DFT results

DFT (PBEsol) gives ScAl3As4S16 [#82] (remark: doubtful: the cell and its end members may not have kept one structure) an alloy formation enthalpy from the I-4 parent compounds ScAsS4 and AlAsS4 of 5.872 meV atom⁻¹.

WC predicts that ScAlAs2S8 [P-4] (remark: doubtful: it includes the strain energy of another functional's geometry) has an alloy formation enthalpy from the I-4 parent compounds ScAsS4 and AlAsS4 of 9.539 meV atom⁻¹.